| Crystal | Symmetry | Method | Result |
|---|---|---|---|
| monoclinic RbLiNd2Mo4O16 | C2/c | DFT (r2SCAN) | ρ_calc 5.00 g cm⁻³ |
| cubic Cs2LiTlF6 (cesium lithium thallium fluoride) | Fm-3m | DFT (r2SCAN) | electron density-of-states effective mass 0.92 mₑ; conduction-band effective DOS at 300 K 2.2e+19 cm⁻³; ΔE to next CB 4.68 eV; mh* 5.4 mₑ; density of states effective mass of holes 17 mₑ; effective density of states in the valence band at 300 K 1.8e+21 cm⁻³ |
| orthorhombic HfZrNiCu intermetallic | Amm2 | DFT (r2SCAN) | intraband plasma frequency 3.21 eV; r.m.s. Fermi speed 3.07 ×10⁵ m/s; ρλ 15.7 ×10⁻¹⁶ Ω m²; min. plasma freq. 2.92 eV; largest intraband plasma frequency 3.69 eV; resistivity–mean free path product along the best axis 13.1 ×10⁻¹⁶ Ω m² |
| YTi4Rh5 | P4/mmm | DFT (r2SCAN) | absorption cross section per unit volume of a small sphere in water from 400 to 700 nm 11 μm²/μm³; absorption cross section per unit volume of a small sphere in water from 700 to 1350 nm 6.2 μm²/μm³ |